Compound, Space group, Case, Theory, Remark, Result
C on N's site with added H near the interface of Al2O3 on GaN(0001), -, "1.5 Å into the GaN from interface 1, the Ga face, (0001), of GaN against Al2O3", DFT (r2SCAN), one site in one model; its depth differs with its charge; this method missed its lab check, O-H bond length (charge state 0) 0.972 Å; harmonic O-H stretch wavenumber (charge state 0) 3654 cm-1; anharmonic O-H stretch wavenumber (charge state 0) 3476 cm-1; harmonic O-D stretch wavenumber (charge state 0) 2660 cm-1; anharmonic O-D stretch wavenumber (charge state 0) 2565 cm-1
Ga vacancy near the In0.5Ga0.5As(110)/Al2O3 interface, -, "5.0 Å into the In0.5Ga0.5As from interface 1, the upper (110) face of In0.5Ga0.5As against Al2O3, at a site bonded to 4 As", hybrid DFT (HSE06), one site in one model, "net spin moment (charge state -1) 0.00 μB; shortest distance across the vacancy, As-As (charge state -1) 3.59 Å"
ordered Ga0.25Al0.75P, "P-43m, #215", "K_{Ga} center, an ordered alloy", DD-RSH-CAM, -, zero phonon line (electron capture at charge 0) 1.38 eV; relaxation energy (electron capture at charge 0) 0.22 eV; mean phonon energy (electron capture at charge 0) 28 meV; classical barrier to nonradiative capture (electron capture at charge 0) 1.54 eV; emission peak if radiative (electron capture at charge 0) 1.16 eV; emission width at 300 K (electron capture at charge 0) 0.26 eV
"hydroxylated monoclinic HfO2(-111), with 2.3 terminal OH and 2.3 bridging OH per nm²", -, "band of the antisymmetric C-H stretch of CH2 bonded to C and Si (mixed with the antisymmetric C-H stretch of CH2 bonded to two C; one mode per cell) at the reacting site after the step O-H* + Si(nPr)Cl3 → O-Si(nPr)Cl2* + HCl, 1.3 nm² cell", r2SCAN+rVV10, such values missed their lab check in r2SCAN+rVV10; the product may have lower forms, harmonic wavenumber 3060 cm-1; anharmonic wavenumber (Morse estimate) 2930 cm-1; harmonic wavenumber with D in place of H 2267 cm-1
substitutional V at the Si site near the interface between SiO2 and the polar faces of 4H-SiC, -, "1.3 Å into the 4H-SiC from interface 2, the C face, (000-1), of 4H-SiC against SiO2, at a site bonded to 4 C", HISS, one site in one model; a metastable level in HSE06; includes a wider rearrangement of the stack; not converged with the cell's size, transition level above valence band of 4H-SiC (-2/-3) 3.50 eV
amorphous La2Hf2O7, -, "reaction La-O + H2O → La-OH + H-O of one molecule with one La-O bond, at one 2.5 Å bond picked for a low product, with the attacked La bonded to 7 O, and the leaving O to 2 Hf and 1 La at angles of 105° and 108° to the bond, before the molecule comes", r2SCAN+rVV10, a learned potential made the glass, Bader charge of the attacked La 2.16 e; Bader charge of the leaving O -1.32 e
the reaction Si3H8* → SiH3SiH2SiH2* + H* on Si-terminated PtSi(011) (axes b < a < c) precovered with 3.8 CH3 per nm², -, 1.58 nm² cell, harmonic transition-state theory on RPBE//rev-vdW-DF2, any barrier to entering the layer is left out, "log10 of the reaction probability per collision from the gas (300 °C, if the layer doesn't block it) -14.2"
cubic Y2O3, Ia-3, "Hf on Y's site next to interstitial H, charge 0, C1 symmetry, local vibrational mode: the 2nd highest of 3", DFT (r2SCAN), -, share of the mode's kinetic energy (on the defect's H) 0.97; angle of the motion from a ⟨111⟩ direction (for the defect's H) 16 degrees
clean β-Si3N4(0001) surface, -, "Cl atom (in Cl3Si; bonded to Si; one of 3 alike) of the adsorbed product of the step SiCl3* → SiCl2* + Cl* (earlier: Si2Cl6 dissociates at its bond to SiCl3; SiCl3 = trichlorosilyl), coverage 0.67 per nm²", PBEsol ΔSCF on r2SCAN+rVV10 geometries, "its lab check passed, but had no case like this; the surface is metastable, as it has a lower form; the product may have lower forms", "core-level Cl 2p3/2 binding energy (from the vacuum level of the adsorbate-free surface, calibrated to one measured line) 204.59 eV"
amorphous In-Ga-Zn oxide (In:Ga:Zn = 3:1:2), -, "Zn atom (bonded to 5 O; 3.56 Å from the defect) at interstitial H (charge +1; as a hydroxyl; nearest metals In at 2.4 Å, In at 2.4 Å, Ga at 2.4 Å, Zn at 2.6 Å and Zn at 3.2 Å)", DFT (r2SCAN), "not checked against measurements; a learned potential made the glass; without the cell's charged background, about 0.2 eV higher per unit of positive charge; with the core hole its sign may differ", initial-state Zn 1s binding-energy shift (relative to its element's mean in the defect-free film) -0.24 eV; initial-state Zn 1s binding-energy shift (relative to the same atom without the defect) 0.10 eV
ordered In0.25Al0.75As, "P-43m, #215", "F_{As} center, an ordered alloy", r2SCAN with HSE06 band edges, a charge may not be stable, transition level above valence band (0/-1) 1.99 eV; transition level below conduction band (0/-1) 0.16 eV; transition level above valence band (-1/-2) 2.00 eV; transition level below conduction band (-1/-2) 0.15 eV
bare Cu2O(111), -, "O atom (in C4H10AlO; bonded to C and Al) of reacted AlMe2(OiPr) (split into C4H10AlO (on Cu and O) and CH3 (on O)), coverage 0.81 per nm²", r2SCAN ΔSCF on r2SCAN+rVV10 geometries, "not checked against measurements; another termination may be more stable; the surface is metastable, as it has a lower form; includes a rearrangement of the slab; other products may be lower", core-level O 1s binding-energy shift (relative to O bonded to C and Al in gaseous AlMe2(OiPr)) -0.65 eV; initial-state part of the O 1s shift (relative to O bonded to C and Al in gaseous AlMe2(OiPr)) 0.76 eV; final-state (screening) part of the O 1s shift (relative to O bonded to C and Al in gaseous AlMe2(OiPr)) -1.41 eV
"zinc-blende-type AlN alloyed with Mg and Sn at cation fractions of 8.33% and 8.33%, respectively", -, "stress-free, one quasi-random Al40Mg4Sn4N48 cell", DFT (r2SCAN), not checked against measurements, energy relative to the wurtzite phase 30.9 meV per formula unit
amorphous In-Ga oxide (In:Ga = 1:1), -, "H atom (of a hydroxyl; nearest O at 0.973 and 1.80 Å; its O has In at 2.11 Å (which has 5 O), In at 2.12 Å (6 O)) at interstitial H (charge +1; as a hydroxyl; nearest metals In at 2.7 Å, In at 2.7 Å, In at 2.8 Å, Ga at 3.0 Å and Ga at 3.4 Å)", LAK on r2SCAN geometries, "such values missed their lab check, which had only other elements; a learned potential made the glass", quadrupole coupling C_Q of ²H 0.264 MHz; field-gradient asymmetry η 0.07
a-In-Zn-O (cation ratio In:Zn = 1:3), -, "In atom (bonded to 5 O at 2.11 to 2.20 Å), defect-free, quenched sample 6", LAK on r2SCAN geometries, "such values missed their lab check, which had only other elements; a learned potential made the glass", quadrupole coupling C_Q of ¹¹⁵In 167 MHz
reaction Ir(hfac)(CO)2* → Ir(CF3C(O)CC(CF3)O)(CO)2* + H* on Ir(100), -, hfac: hexafluoroacetylacetonate, optB88-vdW//rev-vdW-DF2, this method puts whole depositions too far uphill, reaction energy (each species adsorbed separately) -0.33 eV
a shorted capacitor of polar (Pca21) Hf0.5Zr0.5O2 (001) between Mo(110) electrodes, -, "8 cation planes thick, ordered alloy, bcc Mo strained to fit the film, abrupt single-domain model, polarization counted from cubic fluorite, with 1/2 O removed and 1/2 F added for each outermost cation at its top interface, polarized toward the top interface", RPBE on r2SCAN+rVV10 geometries, not checked against measurements, shift of the top interface's electron barrier from the stoichiometric interface's 0.13 eV
amorphous In-Ga-Zn oxide (In:Ga:Zn = 2:1:2), -, "In atom (neighbours O at 2.08, 2.26, 2.27, 2.28 and 2.31 Å; H at 1.83 Å; nearest metal Ga at 3.22 Å; 1.83 Å from the defect) at interstitial H (charge -1; as H on metal; nearest metals In at 1.8 Å, In at 2.2 Å, Ga at 2.7 Å, Zn at 2.8 Å and Ga at 2.9 Å)", DFT (r2SCAN), "such values missed their lab check, which had only other elements; a learned potential made the glass; usually not the lowest form at this charge", quadrupole coupling C_Q of ¹¹⁵In -205 MHz; field-gradient asymmetry η 0.79
free-standing (001) slab of polar orthorhombic (Pca21) Hf0.5Zr0.5O2 with 8 cation layers, -, "polar axis c, Hf and Zr in alternate planes, with 1 × (F⁻ added on the positive face and O replaced by F on the negative face) per 26 Å² cell", one-shot HSE06 on r2SCAN+rVV10 orbitals and geometries, "not checked against measurements; rough, as the bare film leaves this phase", "energy change from the bare film (per pair of charges put on the faces, taking up HF and giving off H2O, negative if favorable) -0.887 eV"
4H-silicon carbide, -, "(B_{C} + As_{Si}) complex, 4H polytype, charge +1, spin 1/2, on the quasi-cubic site of C and the quasi-cubic site of Si, about C1 symmetry, nucleus: C with 4 Si at 1.89 to 1.91 Å, 3.07 Å from the atom with the most spin, mean of 2 alike", r2SCAN on HSE06 geometries, probably depends on the cell's size; in a test radical the isotropic part was over 25% off the all-electron value, isotropic ¹³C hyperfine coupling a 19.3 MHz; axial ¹³C hyperfine coupling b (A∥ = a + 2b) 10.2 MHz
α-cristobalite SiO2(101) surface with 4.9 single silanol groups/nm², -, "reaction Mg-O-H* + SiCl4 → Mg-O-SiCl3* + HCl (next cycle's ligand exchange; following O-H* + MgCp2 → O-Mg(C5H5)* + CpH and then O-Mg(C5H5)* + H2O → O-Mg(OH)* + CpH; the grafted Mg is bonded to two O and one OH of the surface), 1.63 nm² cell", r2SCAN+rVV10, the starting surface has a lower form, zero-point correction to the activation barrier (from an intermediate) -0.12 eV; zero-point correction to the transition-state energy (relative to the separated reactants) -0.06 eV; zero-point correction to the adsorption energy before reaction 0.09 eV; zero-point correction to the reaction energy (from the separated reactants to the separated products) -0.06 eV
CoF2(110), -, 1.25 nm² cell, HSE06-D3(BJ)//r2SCAN+rVV10, -, highest occupied level of the slab (relative to vacuum) -7.47 eV; lowest unoccupied level of the slab (relative to vacuum) -3.46 eV
outward oxygen transport at the (0001)-oriented ruthenium surface, -, "the most weakly bound atom of an adsorbed layer of 10.5 O atoms/nm² (6 per cell), with the others left on the surface, from its most stable site 2.15 to 4.3 Å deep to that up to 2.15 Å deep", BEEF-vdW + harmonic transition-state theory on rescaled rev-vdW-DF2 geometries and vibrations, not checked against measurements, log10 of the rate constant in s⁻¹ (200 °C) 0.8; log10 of the rate constant in s⁻¹ (300 °C) 2.9; log10 of the rate constant in s⁻¹ (400 °C) 4.5
cubic boron arsenide, -, "Ti_{i} center, in the lowest form on its migration path", hybrid DFT (HSE06), not checked against measurements, "isotropic principal value of the elastic dipole (positive if it expands the crystal) (charge +1, Fermi level at the valence band top) 15.5 eV"
the aqueous cleavage of the W-O bond of WO2(OH)-OWO2OH (a cluster model of WO3) by F⁻, -, "no further explicit waters, etchant at 1 mol/L, a path on which the metal first binds the new group", PBE0-D3(BJ)/SMD//B3LYP-D4, "this method missed its lab check; the change with temperature is unreliable; the metal has fewer neighbors than in many solids, so may react far more easily than its film; the metal may hold too few waters; with so few waters the barrier may be far off; ωB97M-V's barriers on metals are below measured ones; forms with a further bridge, which can be much lower, were left out", "log10 of the Eyring rate per bond in s⁻¹ (80 °C, 1 mol/L of etchant) 9.0"
SrTiO3 glass, -, "reaction Sr-O + H2 → Sr-H + H-O of one molecule with one Sr-O bond, at one 2.59 Å bond picked as typical, with the attacked Sr bonded to 7 O, and the leaving O to 1 Ti and 3 Sr at angles of 89°, 97° and 110° to the bond", r2SCAN+rVV10, "barely checked against measurements; a learned potential made the glass; other bonds change too; probably about 0.2 eV too low, to judge by coupled cluster on molecules; the search is unsure in glasses with a metal; reducing the cations instead may be far more favourable; the attacked bond doesn't fully break", transition-state energy (relative to the free gas and the empty glass) 1.34 eV; activation barrier (from the molecule's lowest state beside the bond) 0.86 eV
Al2O3/Al0.25Ga0.75N(0001), -, O atom (bonded to 3 Al at 1.84 to 1.86 Å; 2.7 Å from the defect's centre; 5.0 Å into the amorphous Al2O3 from the interface at the Ga face (0001) of Al0.25Ga0.75N) at an O vacancy (charge +2; 3.6 Å into the amorphous Al2O3 from the interface at the Ga face (0001) of Al0.25Ga0.75N) in a stack, PBEsol ΔSCF on HSE06 geometries, atoms' shifts narrowly missed their lab check; one small model of the interface; the glass has partly ordered; includes a wider rearrangement of the stack, core-level O 1s binding-energy shift (relative to the mean line inside the amorphous Al2O3 without the defect) 0.92 eV; initial-state part of the O 1s shift (relative to the mean line inside the amorphous Al2O3 without the defect) 0.95 eV; final-state (screening) part of the O 1s shift (relative to the mean line inside the amorphous Al2O3 without the defect) -0.03 eV
O vacancy with added 2 F near the interface of SiO2 on Si(001) (model 3), -, 0.3 Å into the Si from interface 1, DFT (r2SCAN), one site in one model; one charge is only metastable; the same calculation in HSE06 missed its lab check, transition level above valence band of Si (+2/+1) -0.17 eV
platinum dialuminide, "Fm-3m, #225", "freestanding NW (wire axis ∥ [100], D = 0.47 nm), 6 atoms per repeat, as Al4Pt2", DFT (r2SCAN), not checked against measurements, excess energy over the bulk crystal (0 K) 1.551 eV/atom; excess energy per nominal surface area (0 K) 1.71 J/m²
WS2 (monolayer), -, "one impact of a neutral 15 eV Ar atom, incident along the normal, aimed at a point 0.1 Å from the middle of the widest gap between the top atoms, on a line that passes 1.73 Å from S at the top and 1.87 Å from S at the top, slab at 0 K, depths below the host's highest atom, negative above it", r2SCAN molecular dynamics, "one trajectory, not a mean", gain in potential energy (at 72.1 fs) 8.36 eV; gain in potential energy (at 86 fs) 5.75 eV; gain in potential energy (at 96.9 fs) 4.07 eV; gain in potential energy (at 107.2 fs) 4.24 eV; gain in potential energy (at 151.4 fs) 3.07 eV
amorphous HfO2 on amorphous In3GaZn2O8, -, Ga atom (bonded to 4 O at 1.79 to 1.94 Å; 2.4 Å from the defect's centre; 1.1 Å into the amorphous In3GaZn2O8 from the interface) at an O vacancy (charge +2; 0.5 Å into the amorphous In3GaZn2O8 from the interface) in a stack, HSE06 ΔSCF, atoms' shifts narrowly missed their lab check; one small model of the interface; includes a wider rearrangement of the stack, core-level Ga 2p binding-energy shift (relative to the same atom without the defect) 0.55 eV
the aqueous equilibrium [TeO(H3SiO4)(OH)4]⁻ ⇌ [TeO2(H3SiO4)(OH)3]²⁻ + H⁺, -, "ligand, in any protonation state: silicate", LC-ωPBE-D3(BJ)/SMD//B3LYP-D4 with no outer waters and a literature proton hydration energy, the same calculation in ωB97M-V/SMD missed its lab check; the method's mean absolute error on like measurements is 4.1 log units, pKa at 25 °C 16.5